formula, space group, method, remark, result
tetragonal Co3Cs5O8, I-4, r2SCAN+U, the magnetic order is undecided, largest site-resolved magnetic moment 2.88 Bohr magnetons; Js 0.21 T; magnetic energy difference ΔE = E_other − EFM (lowest-energy other order) -240.8 meV per magnetic atom
Co4Ni3Pt, R-3m, DFT-r2SCAN, -, largest site-resolved magnetic moment 2.02 Bohr magnetons; Js 1.28 T; magnitude of the spin polarisation of the Fermi-level density of states 65 %; magnetic energy difference ΔE = E_other − EFM (lowest-energy other order) 107.4 meV per magnetic atom
monoclinic CoCrLa2O6, P2_1/c, DFT-HSE06, -, largest site-resolved magnetic moment 2.41 Bohr magnetons; Js 0.31 T
tetragonal Cs2CuO2, P4_2/mbc, DFT-r2SCAN, -, largest site-resolved magnetic moment 0.58 Bohr magnetons; Js 0.00 T; magnetic energy difference ΔE = E_other − EFM (lowest-energy other order) -7 meV per magnetic atom